trigonal Cu3ZnPd2 [P-3m1, #164]
functional: PBE
remark: doubtful: it includes the strain energy of another functional's geometry
mixing enthalpy with respect to Pm-3m CuZn and Pm-3m CuPd: -62.10 meV per atom